DFT results

Within transition-state theory on optB88-vdW//r²SCAN+rVV10, the reaction O-H* + MoO2Cl2 → O-MoO2Cl* + HCl at a full inhibitor layer of methanesulfonic acid (bound by MeSO3H + OH* → CH3SO3* + H2O; 3.4 per nm²), less one molecule per cell, on amorphous SiO2 surface bearing 4.1 OH groups per nm² (1.45 nm² cell, gas at 10 Pa) (remark: not checked against measurements; one patch of a glass that a learned potential made; the slab has a lower form; with estimated vibrations) is found to have a log10 of the net rate per site in s⁻¹ at 250 °C, ignoring competing reactions of -3.0, a log10 of the net rate per site in s⁻¹ at 400 °C, ignoring competing reactions of -2.6 and a log10 of the net rate per site in s⁻¹ at 550 °C, ignoring competing reactions of -2.2.
The reaction Ru(PhEt)(Et-chd) → Ru(PhEt)* + Et-chd* (Ru(PhEt)(Et-chd) = (1-ethyl-1,4-cyclohexadiene)(ethylbenzene)ruthenium) at a full inhibitor layer of acetylacetone (enol) (bound by Hacac → C5H7O2* + ½ H2; 2.5 per nm²), less one molecule per cell, on bare ruthenium(0001) (1.57 nm² cell, gas at 10 Pa) was studied in transition-state theory on r²SCAN+rVV10 (remark: not checked against measurements; a spectator ligand has slipped on or left its metal; from a constrained structure, not a true saddle; the inhibitors move aside, over an unknown barrier; with estimated vibrations), where its log10 of the net rate per site in s⁻¹ at 150 °C, ignoring competing reactions equals -18.0, its log10 of the net rate per site in s⁻¹ at 250 °C, ignoring competing reactions equals -14.6 and its log10 of the net rate per site in s⁻¹ at 350 °C, ignoring competing reactions equals -12.3.